At the PBEsol level, ZnWO3 in R-3c shows an electronic DOS in a window of about ±0.2 eV centered on the Fermi energy of 0.413 states/eV per atom.
According to PBEsol, Fe2Co3Ni3 in P4mm has a ΔHf of -0.04 eV atom⁻¹.
According to PBEsol, InAlN2 in P4/mmm has a ρ_calc of 6.574 g cm⁻³, a ⟨dNN⟩ of 2.205 Å, a cell length a of 3.119 Å, a length of lattice vector c of 4.410 Å and an average nearest-neighbor distance at the 6-coordinate In site of 2.205 Å.
According to PBEsol, Cd2SSe in P4/mmm (initial structure: P4/mmm) (remark: doubtful) has an electronic DOS in a window of about ±0.2 eV centered on the Fermi energy of 0.128 states/eV per atom.
According to PBEsol, TaFe3 in Fm-3m has an average volume per atom of 12.4 Å3/atom.
According to SevenNet-l3i5 (machine-learned potential), PtNi3TiSi in P3m1 has a ΔHf of -0.53 eV atom⁻¹.
At the r2SCAN+D3(BJ) level, W3NbSe2Te6 in Pm shows a ΔHf of -0.29 eV atom⁻¹.
According to PET-MAD-S 1.6 (machine-learned potential), Zr5Al2C3 in R-3m has a bulk modulus of 128 GPa.
At the PBEsol level, Al13Os4 in C2/m shows a cell length a of 17.60 Å, a unit cell dimension b of 4.215 Å, a length of lattice vector c of 7.762 Å, a ρ_calc of 7.124 g cm⁻³, a ⟨dNN⟩ of 2.545 Å and a conventional unit cell angle β of 115.8 °.
At the PBE level, K2PbNiAs2 in Cmce shows an average volume per atom of 28.5 Å3/atom.
At the rev-vdW-DF2 level, cubic perovskite BaMoO3 in Pm-3m shows a theoretical band gap Eg of 0.00 eV.
According to PBEsol, Mn3FeP4 in Pm has an electronic DOS in a window of about ±0.2 eV centered on the Fermi energy of 0.648 states/eV per atom, a spin polarization near the Fermi level of -50.17 % and a maximum spin magnetic moment on a single atom of 1.505 μ_B.